DFT results

Calculations on the (010) surface of orthorhombic Rb2AgVS4 (Fddd, no. 70) (top layer 2 S, then Rb2AgV, from the bulk band edges) with r2SCAN+rVV10 yield a conduction band minimum below the vacuum level of 3.76 eV.

Calculations on the (0001) surface of rhombohedral SrMnF6 (R-3, no. 148) (top layer half a plane of Sr, then 3 F, from the bulk band edges) with hybrid DFT (HSE06) yield a conduction band minimum below the vacuum level of 4.62 eV.